Compound; Space group; Method; Remark; Formation energy referenced to the R3m phases of KNbS3 and NaNbS3 [meV atom⁻¹]
K2NaNb3S9; P3m1; PBEsol; doubtful: it includes the strain energy of another functional's geometry; -0.017